Calculated properties

MAX-phase CGaV2 | HSE06 | density of states within about 0.2 eV of the Fermi level: 0.432 states/eV per atom